Computed values

Compound	Symmetry	Theory	net magnetization [μB/atom]
C8Si5Ti3	P3m1, No. 156	rev-vdW-DF2	0.0